Computed values

Pa3Ir (Pnma) / DFT-r2SCAN / volume 23.6 Å³ per atom
LaTc2Si2 (lanthanum technetium silicide) (I4/mmm) / DFT-r2SCAN / volume 18.4 Å³ per atom
La6MoO12 (R-3) / DFT-r2SCAN / volume 16.0 Å³ per atom
Sr3SnTe4 (Cm) / r2SCAN+rVV10 / volume 36.2 Å³ per atom